DFT results

We ran r2SCAN+U on cubic Li₂Cr₃VO₈ in No. 212 and found that its volume is 10.0 Å³ per atom. We ran r2SCAN meta-GGA on Sr2TaNbO6 in P4/mcc (remark: the magnetic order is undecided) and found that its largest atomic moment is 0.07 μB, its magnetisation is 0.01 T, its size of the spin polarisation at Fermi level is 1 % and its lead of parallel spins over the best other order is -2 meV per magnetic atom. We ran DFT (PBEsol) on orthorhombic Ti₃CuN in No. 63 and found that its magnetic moment is 0.00 μB per atom. When orthorhombic K₂CdO₂ in No. 60 is calculated with r2SCAN+rVV10, the magnetic moment is 0.00 μB per atom. When tetragonal Lu₂Ag₂In in No. 127 is calculated with DFT (PBE), the volume is 23.1 Å³ per atom. We ran r2SCAN meta-GGA on rhombohedral CsLu₂F₇ in No. 166 and found that its formation energy is -4.06 eV per atom. When orthorhombic CeAsTe in No. 62 is calculated with DFT (PBE), the largest atomic moment is 0.79 μB, the magnetisation is 0.00 T, the size of the spin polarisation at Fermi level is 0.0 % and the lead of parallel spins over the best other order is -2 meV per magnetic atom. When hexagonal IrAl₃ in No. 194 (compare: elements) is calculated with RPBE, the volume in RPBE is 15.84 Å³ per atom and the formation energy in RPBE is -0.650 eV per atom.